Calculated properties

With GGA-PBE, we obtain for trigonal Re2S3Te in P3m1 (remark: doubtful: it includes the strain energy of another functional's geometry) an E_form of -0.1 eV per atom.
With GGA-PBEsol, we obtain for orthorhombic Nb2Ru2ZrN5 in Imm2 an E_form of -0.7 eV per atom.